DFT results

formula  symmetry  case  functional  remark  result
orthorhombic ordered YCo₂Al₀.₅Ga₁.₅  Amm2, no. 38  -  optB86b-vdW  -  density of states within about 0.2 eV of the Fermi level 0.624 states/eV per atom
hexagonal PdNiAs  P-62m, no. 189  -  DFT (LDA)  -  density of states within about 0.2 eV of the Fermi level 0.639 states/eV per atom
tetragonal LaNi₂Ge₂  I4/mmm, no. 139  -  DFT (LDA)  -  density of states within about 0.2 eV of the Fermi level 0.811 states/eV per atom
orthorhombic Zr₂MgAl  Pmmm, no. 47  same cell size and shape as Zr₂ZnAl  DFT (PBEsol)  -  density of states within about 0.2 eV of the Fermi level 0.738 states/eV per atom; mean Fermi velocity 3.561 10⁵ m/s; Drude plasma energy (mean over directions) 4.280 eV; resistivity times mean free path, ρλ (mean over directions) 11.25 10⁻¹⁶ Ω m²
rhombohedral Zr₂SiN  R-3m, no. 166  -  MS0  -  density of states within about 0.2 eV of the Fermi level 0.447 states/eV per atom; mean Fermi velocity 5.892 10⁵ m/s
cubic NbPtAg₄  F-43m, no. 216  same cell size and shape as NbPtCu₄  hybrid DFT (HSE06)  -  density of states within about 0.2 eV of the Fermi level 0.454 states/eV per atom
monoclinic ordered CdSe₀.₅S₀.₅  C2/m, no. 12  -  DFT (PBEsol)  -  density of states within about 0.2 eV of the Fermi level 0.100 states/eV per atom
tetragonal Pd₃AgCu₂  P4/mmm, no. 123  -  WC  -  density of states within about 0.2 eV of the Fermi level 0.971 states/eV per atom
tetragonal CaTiCu₂Ge  I-4m2, no. 119  -  optPBE-vdW  -  density of states within about 0.2 eV of the Fermi level 0.523 states/eV per atom
TaAl2  P6/mmm  on the lattice of ZrAl2  DFT (LDA)  -  density of states within about 0.2 eV of the Fermi level 0.990 states/eV per atom; mean Fermi velocity 3.696 10⁵ m/s
MnP-type PtGe  Pnma, no. 62  -0.75% biaxial strain parallel to (100)  DFT (r2SCAN)  -  density of states within about 0.2 eV of the Fermi level 0.227 states/eV per atom; energy relative to the unstrained cell 1.115 meV/atom; mean in-plane stress, positive in tension -1.539 GPa
tetragonal InLaCuGa₂  I-4m2, no. 119  -  DFT (r2SCAN)  -  density of states within about 0.2 eV of the Fermi level 0.253 states/eV per atom; Drude plasma energy (mean over directions) 4.304 eV; Drude plasma energy (in the basal plane) 4.506 eV; Drude plasma energy (along c) 3.866 eV; resistivity times mean free path, ρλ (mean over directions) 20.37 10⁻¹⁶ Ω m²; resistivity times mean free path, ρλ (in the basal plane) 20.01 10⁻¹⁶ Ω m²
hexagonal AlSb  P6₃/mmc, no. 194  -  DFT (r2SCAN)  -  density of states within about 0.2 eV of the Fermi level 0.322 states/eV per atom; mean Fermi velocity 8.228 10⁵ m/s
CoPdAgIn  Pmmm  on the lattice of PtPdAgIn  DFT (r2SCAN)  -  density of states within about 0.2 eV of the Fermi level 0.394 states/eV per atom; mean Fermi velocity 5.891 10⁵ m/s; spin polarisation near the Fermi level -8.53 %; largest spin moment on one atom 1.957 μB
tetragonal Ni₃Pd  I4/mmm, no. 139  -  SCAN  -  density of states within about 0.2 eV of the Fermi level 1.218 states/eV per atom; mean Fermi velocity 2.845 10⁵ m/s; spin polarisation near the Fermi level -77.32 %; largest spin moment on one atom 0.861 μB
hexagonal MoP  -  applied [11-20]–[1-100] shear of +1.5%  mBEEF  -  density of states within about 0.2 eV of the Fermi level 0.378 states/eV per atom; mean Fermi velocity 6.285 10⁵ m/s; Drude plasma energy (mean over directions) 5.450 eV; resistivity times mean free path, ρλ (mean over directions) 11.50 10⁻¹⁶ Ω m²
tetragonal Mg₂ScSn  P4/mmm, no. 123  +1.2% biaxial strain parallel to (001)  DFT (PBEsol)  -  density of states within about 0.2 eV of the Fermi level 0.385 states/eV per atom; mean Fermi velocity 6.273 10⁵ m/s; energy relative to the unstrained cell 2.726 meV/atom; mean in-plane stress, positive in tension 1.647 GPa
monoclinic PdNiTe₄  P2/m, no. 10  applied [001]–[010] shear of +6.75%  HSE06+D3(BJ)  -  density of states within about 0.2 eV of the Fermi level 0.350 states/eV per atom; energy relative to the unstrained cell 16.62 meV/atom; shear stress 3.443 GPa
cubic Nb₃W  Pm-3n, no. 223  applied [001]–[110] shear of +2.25%  optB88-vdW  -  density of states within about 0.2 eV of the Fermi level 1.228 states/eV per atom; energy relative to the unstrained cell -0.266 meV/atom; shear stress -0.082 GPa
tetragonal CaMg₂Ag₂  I4/mmm, no. 139  -  DFT (PBEsol)  -  density of states within about 0.2 eV of the Fermi level 0.494 states/eV per atom
rhombohedral SrGaB₂O₆  R-3, no. 148  -  optB88-vdW  -  density of states within about 0.2 eV of the Fermi level 0.722 states/eV per atom
Sc4NO3  Pm-3m  -  WC  -  density of states within about 0.2 eV of the Fermi level 0.323 states/eV per atom
tetragonal CdRu₂Al₃  P4/mmm, no. 123  -  r²SCAN+rVV10  -  density of states within about 0.2 eV of the Fermi level 0.240 states/eV per atom
hexagonal TiCu₂  P6/mmm, no. 191  -  DFT (PBEsol)  -  density of states within about 0.2 eV of the Fermi level 0.701 states/eV per atom; mean Fermi velocity 4.083 10⁵ m/s; shear modulus (Hill average) 65.28 GPa; Young's modulus (Hill average) 171.6 GPa; elastic constant C11 280.8 GPa; elastic constant C12 120.6 GPa
tetragonal IrPdNi₂Ge₂  P4mm, no. 99  -  HSE03  -  density of states within about 0.2 eV of the Fermi level 0.298 states/eV per atom
tetragonal Cr₂Tl  I4/mmm, no. 139  -  hybrid DFT (HSE06)  -  density of states within about 0.2 eV of the Fermi level 0.487 states/eV per atom; mean Fermi velocity 5.354 10⁵ m/s; shear modulus (Hill average) 95.86 GPa; Young's modulus (Hill average) 242.4 GPa; elastic constant C11 329.9 GPa; elastic constant C12 97.91 GPa
C54 TiSi₂  -  +1.2% uniaxial strain parallel to [100]  HSEsol  -  density of states within about 0.2 eV of the Fermi level 0.273 states/eV per atom; energy relative to the unstrained cell 1.891 meV/atom; uniaxial stress, positive in tension 3.792 GPa
TaW  Pmm2  -  hybrid DFT (HSE06)  doubtful: the average over energy may be far from the value at the Fermi level itself, and can even change the other way  density of states within about 0.2 eV of the Fermi level 0.705 states/eV per atom
monoclinic La₂AgSn₃  Cm, no. 8  -  r²SCAN+SOC  -  density of states within about 0.2 eV of the Fermi level 0.539 states/eV per atom
hexagonal ScPt₂Ga  P6₃/mmc, no. 194  -  HSEsol  -  density of states within about 0.2 eV of the Fermi level 0.507 states/eV per atom
tetragonal Ta₂NbPt  P4/mmm, no. 123  -  LDA+SOC  -  density of states within about 0.2 eV of the Fermi level 0.906 states/eV per atom; mean Fermi velocity 3.319 10⁵ m/s
L12 Pt₃Ag  Pm-3m, no. 221  -1.6% uniaxial strain parallel to [001]  DFT (r2SCAN)  doubtful  density of states within about 0.2 eV of the Fermi level 0.877 states/eV per atom